DFT results

At the HSE06 level, LuSeO3Cl [#62] shows a calculated band gap of 6.14 eV. According to r2SCAN+rVV10, Cd3TeSe2 [#36] has a calculated least direct gap of 1.10 eV. At the r2SCAN+rVV10 level, jadeite (AlNaSi2O6) shows a net magnetic moment of 0.00 μB per atom. According to r²SCAN, Nb2CdPb3O9 [#8] has a density of 8.02 g/cm³, an energy above competing phases of 22 meV/atom and a cohesive energy of 5.25 eV/atom. At the r2SCAN+rVV10 level, CuMnInSe3 [C2221] shows a mean surface energy of the equilibrium shape of 0.60 J/m², a share of the equilibrium shape on its main form of face of 35 %, a flatness of the equilibrium shape of 1.07, an elongation of the equilibrium shape of 1.05, a sphericity of the equilibrium shape of 0.914 and a formation energy of a 5 nm particle of -0.537 eV per atom. At the r²SCAN level, Mg2GeSiN4 [#7] shows a hole self-trapping energy of 0.16 eV and a depth of the self-trapped hole's level of 0.71 eV. At the HSE06 level, KTb2CuS4 [Cmcm] (remark: 4f levels left out) shows a calculated least direct gap of 2.00 eV. At the r²SCAN level, Sn2Pd5 [#72] shows a formation energy of -0.49 eV per atom.